NaAgNb6O16 (C2, #5) | DD-r²SCANH | theoretical band gap: 3.51 eV
AgCaScF6 (P3, #143) | HSE06 hybrid DFT | elastic constant C33: 154.4 GPa | elastic constant C44: 44.52 GPa | Poisson's ratio (Hill average): 0.329 | longitudinal speed of sound in a polycrystal: 5.539 km/s | transverse speed of sound in a polycrystal: 2.796 km/s | elastic Debye temperature: 408.6 K
NaAgPtBr6 (P312, #149) | DFT (PBEsol) (remark: doubtful) | mean electronic relative permittivity: 5.263 | long-wavelength refractive index (mean over directions): 2.294
TiWRhGa (Imm2, #44) | PBEsol+DMFT | largest lasting moment of a d shell in the paramagnet: 0.144 μB | largest instantaneous moment of a d shell: 1.533 μB | mass enhancement of the quasiparticles: 1.062
Sn2PbGeSe8 (P2/m, #10), [100]–[010] shear strain: +1.5% | rVV10 | lowest optical phonon at the zone centre (negative if imaginary): -44.62 cm⁻¹
Cd2Pb2PSb3 (C2, #5) | TM | density of states within about 0.4 eV of the Fermi level: 0.157 states/eV per atom
Mg3Cd2O5 (R-3m, #166) | DFT (PBEsol) | volume: 10.8 Å³ per atom
Zn6Se5Te (P3m1) | r2SCAN meta-GGA | lowest optical phonon at the zone centre (negative if imaginary): 30.66 cm⁻¹ | mean lattice thermal conductivity at 300 K: 11.48 W/(m K) | lattice thermal conductivity across the c axis at 300 K: 12.79 W/(m K) | mean lattice thermal conductivity at 300 K with a single isotope of each element: 12.06 W/(m K)
KLiSe (P4/nmm, #129) | DFT (PBEsol) | elastic constant C33: 39.69 GPa | elastic constant C44: 13.77 GPa | Poisson's ratio (Hill average): 0.243 | longitudinal speed of sound in a polycrystal: 4.058 km/s | transverse speed of sound in a polycrystal: 2.363 km/s | elastic Debye temperature: 271.4 K
VRu5 (Cmmm, #65) | HSE06 hybrid DFT | formation energy: -0.02 eV per atom
ScYTa2O8 (P2) | DFT (PBEsol) | formation energy: -3.28 eV per atom
AgAu3C4N4S4 (Pm, #6) | DFT-LDA (remark: doubtful: it includes the strain energy of another functional's geometry) | energy of mixing from AgCNS and AuCNS in the Pnnm structure: 4.025 meV/atom
AgGa3As2Se2 (P-4m2, #115) | r2SCAN meta-GGA | hole mass (harmonic mean over directions): 0.141 m_e | shear modulus (Hill average): 28.05 GPa | Young's modulus (Hill average): 73.49 GPa | elastic constant C11: 115.7 GPa | elastic constant C12: 26.34 GPa
InGa3P2As2 (R3m, #160) | r2SCAN meta-GGA (remark: without LO-TO splitting) | highest zone-center phonon: 365 cm⁻¹
Co8N (Fm-3m) | PBEsol+SOC | magnetic moment: 1.27 μB per atom
Sn3S5Te (P3m1) | r²SCAN+rVV10 | formation energy: -0.48 eV per atom
δ-WN (P-6m2) | DFT (PBEsol) (remark: without LO-TO splitting) | highest zone-center phonon: 481 cm⁻¹
BaNa2Y (P4/mmm, #123) | DFT (PBEsol) | lowest optical phonon at the zone centre (negative if imaginary): 34.53 cm⁻¹
Ni2Co3Pd (P-6m2), -1.5% biaxial strain in the (11-20) plane, other dimensions held | vdW-DF-C09 | density of states within about 0.2 eV of the Fermi level: 1.046 states/eV per atom | spin polarisation near the Fermi level: -69.68 % | largest spin moment on one atom: 1.731 μB
1T-HfSe2 | rev-vdW-DF2 | volume: 24.8 Å³ per atom
Cs2LiInF6 (P-3m1, #164) | DFT-LDA | volume: 16.7 Å³ per atom
anti-CdI2-type Ti2O, -1% uniaxial deformation along [1-100] | SevenNet-l3i5 (machine-learned potential) (remark: without LO-TO splitting) | highest zone-center phonon: 390 cm⁻¹
Ni3AgN (Pm-3m, #221), (001) biaxial strain, ε = +1.5% | DFT (PBEsol) (remark: without LO-TO splitting) | highest zone-center phonon: 578 cm⁻¹
Sn2GeSi (P-4m2, #115), P = 8 GPa | r²SCAN0 | theoretical smallest direct gap: 1.610 eV
CoAgCu3 (R3m) | TASK | magnetic moment: 0.37 μB per atom
RbSr2TaO5 (Immm, #71) | r²SCAN+D3(BJ)-ATM | electron effective mass: 1.45 electron masses
BaCuPF (P4/nmm, #129), with the lattice vectors of BaMnPF | DFT-LDA | density of states within about 0.2 eV of the Fermi level: 0.389 states/eV per atom
CsKAsH (P3m1, #156), with the lattice vectors of CsKPH | HSE06 hybrid DFT | theoretical smallest direct gap: 1.784 eV
LaBi2O4Br (P4/mmm, #123), -1.6% uniaxial deformation along [100] | HSE06 hybrid DFT | theoretical band gap: 2.07 eV
Nb4Se3S5 (Cm, #8) | HSE06+D3(BJ) | density of states within about 0.4 eV of the Fermi level: 0.398 states/eV per atom
Ir3ZnGa2 (P4/mmm, #123) | r2SCAN meta-GGA | resistivity times mean free path, ρλ (along c): 16.94 10⁻¹⁶ Ω m²
Sc4Ga2N (I4/mmm, #139) | DFT-LDA | volume: 17.5 Å³ per atom